Calculated properties

Within r²SCAN, h-BN-like GaN with 8.33% Sc substitution on the cation sublattice, layers constrained to be planar (wz (0001) in-plane lattice, ε∥ = +1%, 1 SQS, Ga44Sc4N48) (remark: not checked against measurements) is found to have a lattice constant a of 3.245 Å and a lattice constant c of 4.967 Å.

Within r²SCAN+rVV10, Zn-Ti co-doped wurtzite AlN with 4.17% Zn and 4.17% Ti on the cation sites (fully relaxed, single Al44Zn2Ti2N48 SQS) (remark: not checked against measurements) is found to have a lattice constant a of 3.119 Å and a lattice constant c of 4.985 Å.

Within r²SCAN, rock-salt GaN co-doped with 25 at.% Zn and 25 at.% Si (cation basis) (fully relaxed, single Ga24Zn12Si12N48 SQS) (remark: not checked against measurements) is found to have a lattice constant a of 4.203 Å.

calcium-doped cubic rocksalt Al0.75Sc0.25N (12.5% of cation sites) with a compensating nitrogen deficiency of 4.17% of the N sites (fully relaxed, single Al30Sc12Ca6N46 SQS) was studied in r²SCAN (remark: not checked against measurements), where its lattice constant a equals 4.293 Å.

Within LDA, wurtzite AlN doped with 33.3% Sc on the cation sites ((0001)-oriented film at 0% biaxial strain, single Al32Sc16N48 special quasirandom structure) (remark: not checked against measurements) is found to have a lattice constant a of 3.246 Å and a lattice constant c of 4.918 Å.

polar orthorhombic (Pca21) HfO2 with Ti on 6.25% of the cation sites ((001)-oriented film at +2% biaxial strain, single Hf30Ti2O64 special quasirandom structure) was studied in r²SCAN+rVV10 (remark: not checked against measurements), where its lattice constant a equals 5.326 Å, its lattice constant b equals 5.098 Å and its lattice constant c equals 4.983 Å.

wurtzite AlN with Sc on 8.33% of the cation sites ((0001) film at -1% biaxial strain, one quasi-random Al44Sc4N48 cell) was studied in r²SCAN (remark: not checked against measurements), where its lattice constant a equals 3.114 Å and its lattice constant c equals 5.029 Å.

wurtzite Al0.75Sc0.25N with Si on 6.25% of the cation sites and compensating vacancies on 2.08% of the cation sites ((0001) film at -1% biaxial strain, one quasi-random Al32Sc12Si3N48 cell) was studied in r²SCAN (remark: not checked against measurements), where its lattice constant a equals 3.184 Å and its lattice constant c equals 5.052 Å.